Formula; Symmetry; Case; Theory; Remark; Result
gaseous YCp2(SiH3)⁻; -; doublet, anion of: bis(cyclopentadienyl)(silyl)yttrium; ωB97X-D3(BJ); -; E_ZPE 5.188 eV
SiO2 on the polar faces of GaN; -; "Si atom (bonded to 4 O at 1.57 to 2.04 Å; 4.3 Å from the defect's centre; 2.5 Å into the amorphous SiO2 from the interface at the Ga face (0001) of GaN) at an O vacancy with added H (charge +3; 1.6 Å into the amorphous SiO2 from the interface at the Ga face (0001) of GaN) in a stack"; r2SCAN ΔSCF on HSE06 geometries; "atoms' shifts narrowly missed their lab check; one small model of the interface; atoms move off their sites; the passivant doesn't stay bonded at the defect; the frozen core made Si's shifts 12% too large in test molecules"; Si 2p chemical shift from the average binding energy in the bulk-like region of the amorphous SiO2 in the absence of the defect 1.75 eV
O adsorbed on clean Ir(100), coverage 0.9 nm⁻²; -; reaction H2O(g) → O(surface) + H2(g), 1.18 nm² surface cell; rev-vdW-DF2//r2SCAN+rVV10; r2SCAN+rVV10 missed its lab check; mean energy change of the reaction on going from zero to this coverage 0.37 eV
rutile SnO2, clean (110) surface; -; ordered monolayer of the phosphonic acid C10H6F17O3P (R-PO(OH)2 → RPO3H* + H*, R = 1H,1H,2H,2H-perfluorodecyl, H* on a surface anion), 3.11 × 10¹⁴ molecules/cm², 2 per cell; BEEF-vdW on rev-vdW-DF2 geometries; "this kind of calculation missed its lab check; sensitive to the slab's thickness; such changes were mostly too negative; a proton has passed between the heads, so the equation gives their average form"; vacuum level shift ΔE_vac on coating, excluding band bending -0.10 eV
interstitial O near the interface of SiO2 on Si(111); -; 0.5 Å into the Si from interface 2, bonded to 2 Si at charge 0, bonded to 2 Si at charge -2; r2SCAN; "one site in one model; shallow levels aren't counted"; charge state stable for all Fermi levels in the Si band gap 0.00 e
amorphous oxide with a metal composition of In:Ga:Zn = 1:1:2; -; "H atom (of a hydroxyl; nearest O at 1.020 and 1.52 Å; its O has Zn at 1.96 Å (which has 4 O), Zn at 2.00 Å (5 O), In at 2.29 Å (6 O)) at interstitial H (charge +1; as a hydroxyl; nearest metals Zn at 2.4 Å, Zn at 2.4 Å, Zn at 2.5 Å, In at 2.7 Å and Zn at 2.8 Å)"; HSE06 on r2SCAN geometries; "such values missed their lab check, which had only other elements; a learned potential made the glass; includes a lasting rearrangement of the glass"; "²H NMR quadrupolar coupling parameter C_Q 0.147 MHz; η (EFG) 0.06"
H-terminated Si(100)-(2×1) (one H per dimer atom); -; "band of the rock of CH3 bonded to C (mixed with the bend of CH bonded to two C and Hf; the higher in wavenumber of 2 such; 2 modes per cell) at the reacting site after the step Si-H* + Hf(MeCp)2Me(OMe) → Si-Hf(MeCp)2(OMe)* + CH4, cell area 1.2 nm²"; rev-vdW-DF2; the product may have lower forms; intensity-weighted ⟨ν̃_harm⟩ 1014 1/cm
NH2/H-terminated AlN(10-10) (one NH2 per surface Al, one H per surface N); -; etch step *Al + *NH + HF(g) + NH3(g) → *Al-F + *NH-H + NH3(g) (HF splitting its H-F bond over Al and NH, with NH3 as the proton's relay), 0.93 nm² surface cell; RPBE//r2SCAN+rVV10; "not checked against measurements; a barrierless path may exist; a higher saddle may lie on the way; other bonds change too; the saddle covers only a later part of the step"; "barrier height referenced to an intermediate 0.67 eV; TS energy relative to isolated reactants -0.07 eV; max(E_later − E_earlier) over all pairs of states on the reaction pathway, desorption included 0.67 eV"
GaF3 (01-12) facet at its site of sixfold coordination; -; reaction Ga(OCH3)3* → Ga vacancy + Ga(OCH3)3(g) at a top Ga atom (originally bonded to 6 F), 2.01 nm² surface cell; HSE06-D3(BJ)//r2SCAN+rVV10; "not checked against measurements; a state may be metastable"; E_des of the etch product 4.74 eV
splitting of adsorbed NbBr5 into adsorbed NbBr4 and one bromine adatom on Si-terminated NbSi2(10-12) with silicon predeposited at an areal density of 13.7 atoms/nm²; -; surface cell area 1.53 nm²; harmonic transition-state theory on RPBE//rev-vdW-DF2; "the surface itself rearranges; the layer has a lower arrangement that the search missed; the barrier may be too high, as the path starts above the reactants' lowest state; may be too fast, as any rise to the separated fragments isn't counted"; "log10 of the forward rate coefficient in s⁻¹ at 200 °C 6.9; log10 of the forward rate coefficient in s⁻¹ at 300 °C 8.0; log10 of the forward rate coefficient in s⁻¹ at 400 °C 8.7"
diamond (Fd-3m) with Al on 3.12% of the C sites (5.5×10²¹ cm⁻³); -; periodic array of neutral dopants, at the undoped r2SCAN lattice, no spin-orbit coupling; TASK on r2SCAN geometries; not checked against measurements; rms hole–impurity matrix element times supercell volume at momentum transfer 1.25 Å⁻¹, 0.82 eV from the band edge 120 eV Å³
4-layer stack of WSi2N4 in AbBcBbA CaAbAaC AbBcBbA BcCaCcB stacking; -; stacking notation starts at the bottom, capitals mark anions; optB86b-vdW; not checked against measurements; "atom-averaged electrostatic potential of layer 2 minus that of layer 1 (counting from the bottom) -134.4 mV; atom-averaged electrostatic potential of layer 3 minus that of layer 2 (counting from the bottom) 137.7 mV; atom-averaged electrostatic potential of layer 4 minus that of layer 3 (counting from the bottom) 137.7 mV"
m-hafnium oxide; -; substitutional La impurity at the Hf site adjacent to a substitutional Ta impurity at the Hf site (La_Hf–Ta_Hf), charge -1, spin 1/2, about C1 symmetry, nucleus: Hf with 7 O at 2.04 to 2.24 Å, 3.5 Å from the atom with the most spin; r2SCAN on HSE06 geometries; -; spin-up minus spin-down electron count in the atom's Voronoi cell 0.004 electrons
bare Ni(111); -; ordered monolayer of the phosphonic acid C11H23O3P (R-PO(OH)2 → RPO3H* + ½ H2, R = undec-10-enyl), 3.85 molecules per nm², 1 per cell; rev-vdW-DF2; "not checked against measurements; uncertain by about 0.2 μB"; adsorbate-induced shift in the spin moment of the FM slab 0.2 μB per molecule
amorphous In-Zn mixed oxide with a molar In-to-Zn ratio of 1:5; -; "O atom (bonded to 2 In and 2 Zn; 3.23 Å from the defect) at an O vacancy holding one H (charge +1; as H on metal; the missing O was bonded to 1 In and 3 Zn; nearest metals Zn at 2.1 Å, Zn at 2.2 Å, Zn at 2.4 Å, In at 2.4 Å and Zn at 3.1 Å)"; LAK on r2SCAN geometries; "such values missed their lab check; a learned potential made the glass; the sign means little, as η is near 1"; ¹⁷O QCC (C_Q) 4.11 MHz
cubic boron nitride; -; substitutional C impurity at the B site adjacent to a missing B atom (C_B–v_B), charge +1, spin 3/2, about Cs symmetry, nucleus: N with 1 C at 1.45 Å and 2 B at 1.56 Å, 2.82 Å from the atom with the most spin; r2SCAN on HSE06 geometries; in a test radical the isotropic part was over 25% off the all-electron value; "isotropic part of the nitrogen-14 hyperfine tensor 19.2 MHz; ¹⁴N dipolar HFCC A_dip (A∥ = A_iso + 2A_dip) 7.12 MHz"
cubic yttrium oxide; -; substitutional Sb impurity at the Y site (Sb_Y), on Y bonded to 6 O at 2.28 Å on average, magnetization 0 μB per cell at charge +2 and 1 μB per cell at charge +1; r2SCAN; "one charge is never the lowest (negative U); such values missed their lab check"; spectral width of the emission at T = 0 K (e⁻ capture, initial q = +2) 0.48 eV
uncoated hexagonal La2O3 (0001); -; ordered monolayer of the phosphonic acid C8H19O3P (R-PO(OH)2 → RPO3H* + H*, R = octyl, H* on a surface anion), 4.99 × 10¹⁴ molecules/cm², 2 per cell; rev-vdW-DF2; "protons moved, so the layer isn't quite the equation's product; includes a rearrangement of the surface"; "count of tail torsion angles in the gauche state 0 per cell; avg. no. of bonds to substrate 5 per molecule; mean bond length between adsorbate O and surface La 2.68 Å"
N adsorbed on clean Rh(111), coverage 4.0 nm⁻²; -; 0.75 nm² surface cell; r2SCAN+rVV10; "its electronic state is in doubt; r2SCAN+rVV10's magnetism here may be an artefact; this method missed its lab check on level shifts"; "surface work function 5.65 eV; work function change relative to the unmodified surface 0.41 eV"
MgO; Fm-3m; Sc on Mg's site next to a vacancy of Mg, in its lowest form at each charge; HSEsol; "the supercell may bias an open shell's anisotropy; not checked against measurements"; "lowest principal value of the elastic dipole tensor for q = +1, EF = E_VBM (positive = expansive) 4.5 eV; second-largest principal value of the elastic dipole tensor Pij at q = +1 with the Fermi level at the valence band edge (positive sign for expansion) 5.3 eV; maximum eigenvalue of the elastic dipole tensor Pij for q = +1 and EF = E_VBM (positive = expansive) 5.9 eV"
germanium; #194; hexagonal-diamond structure, in tension along [0001], other stresses relaxed; r2SCAN; -; "deformation energy ΔE at 15% strain in tension 195.9 meV atom⁻¹; deformation energy ΔE at 17.5% strain in tension 247.2 meV atom⁻¹; deformation energy ΔE at 20% strain in tension 298.2 meV atom⁻¹; deformation energy ΔE at 22.5% strain in tension 346.4 meV atom⁻¹"
clean (0001) surface of ruthenium; -; one impact of a neutral 75 eV Ar atom, θ = 0° from the surface normal, impact parameter b = 0.77 Å (Ru, top layer) and 1.30 Å (Ru, depth 2.0 Å), T_slab = 0 K, depth = 0 at the topmost host atom, negative above; r2SCAN molecular dynamics; one trajectory, not a mean; "projectile–nearest-atom separation at 0.7 fs 4.09 Å; projectile–nearest-atom separation at 4.1 fs 3.46 Å; projectile–nearest-atom separation at 7.5 fs 2.83 Å; projectile–nearest-atom separation at 10.9 fs 2.21 Å; projectile–nearest-atom separation at 14.5 fs 1.63 Å; projectile–nearest-atom separation at 17.7 fs 1.31 Å"
amorphous oxide with a metal composition of In:Ga:Zn = 3:2:1; -; In atom (bonded to 6 O at 2.04 to 2.35 Å) (the lower in coupling of 2 such), pristine structure from quench run 5; LAK on r2SCAN geometries; "such values missed their lab check, which had only other elements; a learned potential made the glass; the sign means little, as η is near 1"; indium-115 quadrupolar coupling C_Q -207 MHz
Al(C2H5)I2 adsorbed on Al/Cu-terminated η2-CuAl(001) (axes b < c < a); -; -; optB88-vdW//rev-vdW-DF2; the same calculation in rev-vdW-DF2 missed its lab check on binding energies; "harmonic free energy of adsorption at 10 Pa and 200 °C -1.01 eV; harmonic free energy of adsorption at 10 Pa and 300 °C -0.73 eV; harmonic free energy of adsorption at 10 Pa and 400 °C -0.45 eV"
bulk layered hexagonal (P63/mmc) ZnO; -; -; LDA on r2SCAN+rVV10 geometries; not checked against measurements; relative energy (bulk P63mc wurtzite taken as zero) 123.7 meV per cation
amorphous In-Ga mixed oxide with a molar In-to-Ga ratio of 1:1; -; "O atom (bonded to 3 In; 3.95 Å from the defect) at interstitial H (charge +1; as a hydroxyl; nearest metals Ga at 2.4 Å, In at 2.6 Å, In at 2.6 Å, In at 2.7 Å and In at 2.9 Å)"; LAK on r2SCAN geometries; "such values missed their lab check; a learned potential made the glass"; ¹⁷O QCC (C_Q) 6.38 MHz
C in place of Si at the coincidence-lattice heterointerface of C54 TiSi2(001) and body-centred cubic Ta(110); -; 1 solute atom per 1.18 nm², 6:15 surface cell match, 10.7° rotation, Ta strained by 1.6% and 0.2%, a < b < c setting; r2SCAN; "this method missed its lab check; an idealized interface, with no sites tried inside the Ta; a lower, rearranged form isn't counted; the conductor would break within itself first"; "Δ(2γ_int) per solute atom in the Rice-Wang model, solute on the TiSi2 fracture surface (negative = embrittling) -0.75 eV; ΔW_sep (solute on the TiSi2 fracture surface) -0.10 J/m^2"
decomposition of CH2CH* to C2H2* + H* on the Al/Rh termination of RhAl(110) in the presence of preadsorbed aluminum (15.8 atoms/nm²); -; surface cell area 1.01 nm²; harmonic transition-state theory on rev-vdW-DF2; "this method missed its lab check on clean surfaces' barriers; the surface itself rearranges"; "log10 of the forward rate coefficient in s⁻¹ at 200 °C 4.5; log10 of the forward rate coefficient in s⁻¹ at 300 °C 6.0; log10 of the forward rate coefficient in s⁻¹ at 400 °C 7.1; log₁₀(k_−1/s⁻¹), reverse step, per site with θ = 1 for each reacting adsorbate, T = 300 °C 6.8"
4H-silicon carbide; -; substitutional P impurity at the Si site adjacent to a substitutional vanadium impurity at the Si site, ground-state configuration in each charge state; r2SCAN; not checked against measurements; "P_min (q = 0), lowest principal value of the elastic dipole tensor Pij (P > 0 for expansion) 1.4 eV; second-largest principal component of the elastic dipole tensor for charge state 0 (positive if the defect expands the lattice) 4.8 eV; elastic dipole tensor, max. principal value (q = 0, > 0 for expansion) 7.5 eV"
a shorted capacitor of polar (Pca21) Hf0.5Zr0.5O2 (001) between RuAl(110) electrodes; -; 8 cation planes thick, ordered alloy, CsCl-type RuAl strained to fit the film, abrupt single-domain model, polarization counted from cubic fluorite, with 1/2 O added and 1/2 H added for each outermost cation at its top interface, polarized toward the top interface; PBEsol with a finer k-mesh on r2SCAN+rVV10 geometries; the same calculation in HSE06 missed its lab check; "Φn (P pointing away from the interface) 1.40 eV; electron SBH at the interface on the head side of the polarization vector 1.63 eV; depth of the valence-band maximum below the electrode Fermi level (P away from the interface) 2.64 eV; Φp (P pointing toward the interface) 2.41 eV"
Sn(H3SiO4)(OH)4(H2O)⁻ (aq); -; "octahedral, singlet, ligand bound by 1 O, protonated at O ×3; ligand, in any protonation state: silicate"; B3LYP-D4/C-PCM with 12 explicit outer waters; -; "average Sn–O bond distance to the ligand 2.083 Å; mean tin–oxygen distance for coordinated OH⁻ 2.072 Å; Sn–water bond distance (avg.) 2.202 Å; number of solute–H···OH₂ hydrogen bonds to the outer waters 6; number of H-bonds accepted from outer-shell waters 9"
α-alumina; #167; substitutional Cl impurity at the O site adjacent to a substitutional Ga impurity at the Al site (Cl_O–Ga_Al), charge 0, spin 1/2, about C1 symmetry, nucleus: Cl with 3 Al at 2.13 to 2.23 Å and 1 Ga at 2.43 Å, part of the defect, 2.43 Å from the atom with the most spin; HSE06; "this charge is never the stable one; the isotropic part lacks core polarization; in a test radical the isotropic part was over 25% off the all-electron value"; "³⁵Cl HFC tensor principal component (smallest in magnitude) 30.2 MHz; intermediate-magnitude principal value of the ³⁵Cl hyperfine tensor 30.6 MHz; chlorine-35 hyperfine interaction principal value of greatest magnitude 44.9 MHz"